- initially bare monoclinic HfO2(-111), then modified (O replaced by 2 Cl: 1.5 per nm²), recoil ejection of HfCl from the surface, kick along the outward normal to the group HfCl as a whole with ligands that it shared with its neighbours, which has 6 Hf-O, 1 Hf-Cl and 1 Cl-Hf bonds to the surface and whose Hf lies 2.49 Å below the highest atom, 1.31 nm² cell at 0 K, one trajectory after a recoil of 24.13 eV, the departing fragment being the kicked atoms with any ligands that hung on them, less any that have broken away: r2SCAN molecular dynamics force pulling the departing fragment back at t = 12.79 fs 5.57 eV/Å, force pulling the departing fragment back at t = 23.01 fs 5.44 eV/Å, force pulling the departing fragment back at t = 35.84 fs 5.27 eV/Å, force pulling the departing fragment back at t = 49.49 fs 4.52 eV/Å, force pulling the departing fragment back at t = 64.42 fs 3.54 eV/Å, force pulling the departing fragment back at t = 79.08 fs 4.11 eV/Å